hexagonal SrPdSb [No. 187], +3% uniaxial deformation along [1-100]; r²SCAN; lattice constant a: 4.648 Å; c-axis lattice parameter: 4.495 Å; crystallographic density Dx: 6.387 g/cm^3; average nearest-neighbor distance: 2.905 Å; shortest Sb nearest-neighbour distance: 2.645 Å; longest Sb bond length in the first coordination shell: 2.669 Å
trigonal TiSnTe4 [No. 156], +0.75% isotropic strain within the (0001) plane; r2SCAN+rVV10; lattice constant a: 4.002 Å; c-axis lattice parameter: 13.24 Å; crystallographic density Dx: 6.120 g/cm^3; average nearest-neighbor distance: 2.864 Å; shortest Te nearest-neighbour distance: 2.807 Å; longest Te bond length in the first coordination shell: 2.923 Å
ScIn4N5 [I4/m]; HSE; lattice constant a: 7.281 Å; c-axis lattice parameter: 4.629 Å; crystallographic density Dx: 7.772 g/cm^3; average nearest-neighbor distance: 2.284 Å
tetragonal Ca2Ru2GaSi [No. 99]; r²SCAN; lattice constant a: 4.367 Å; c-axis lattice parameter: 6.477 Å; crystallographic density Dx: 5.111 g/cm^3; average nearest-neighbor distance: 2.607 Å; mean separation ⟨d⟩ between ruthenium and its 4 closest neighbors: 2.440 Å
tetragonal Pt8NiPd [No. 83]; r²SCAN; lattice constant a: 6.172 Å; c-axis lattice parameter: 3.902 Å; crystallographic density Dx: 19.28 g/cm^3; average nearest-neighbor distance: 2.710 Å; shortest Pt nearest-neighbour distance: 2.686 Å; longest Pt bond length in the first coordination shell: 2.822 Å
Co3Ni [P-6m2]; r²SCAN; lattice constant a: 2.467 Å; c-axis lattice parameter: 8.051 Å; crystallographic density Dx: 9.212 g/cm^3; average nearest-neighbor distance: 2.462 Å; mean separation ⟨d⟩ between nickel and its 12 closest neighbors: 2.469 Å
orthorhombic InAl2NAs2 [No. 44], -2.25% isotropic strain within the (100) plane; HSE; lattice constant a: 3.933 Å; b: 11.10 Å; c-axis lattice parameter: 5.241 Å; crystallographic density Dx: 4.830 g/cm^3; average nearest-neighbor distance: 2.110 Å; shortest N nearest-neighbour distance: 1.849 Å
hexagonal TaNiGa [No. 187]; r²SCAN; lattice constant a: 4.128 Å; c-axis lattice parameter: 2.867 Å; crystallographic density Dx: 12.14 g/cm^3; average nearest-neighbor distance: 2.516 Å
orthorhombic CuCOBr [No. 31]; HSE06+D3; lattice constant a: 3.906 Å; b: 8.330 Å; c-axis lattice parameter: 5.199 Å; crystallographic density Dx: 3.366 g/cm^3; average nearest-neighbor distance: 1.647 Å
orthorhombic NiNO2F6 [No. 65], at a pressure of 1.5 GPa; r2SCAN+D3(BJ) (remark: doubtful: two programs disagree under rVV10); lattice constant a: 6.204 Å
Sc2SSe2 [C2/m]; r²SCAN; lattice constant a: 6.522 Å; b: 11.45 Å; c-axis lattice parameter: 6.486 Å; crystallographic density Dx: 4.018 g/cm^3; average nearest-neighbor distance: 2.618 Å; conventional unit-cell parameter β: 107.2 degrees
orthorhombic BaAu2SiSe4 [No. 23]; HSE; lattice constant a: 6.602 Å; b: 8.193 Å; c-axis lattice parameter: 8.330 Å; crystallographic density Dx: 6.451 g/cm^3; average nearest-neighbor distance: 2.470 Å; mean separation ⟨d⟩ between gold and its 2 closest neighbors: 2.450 Å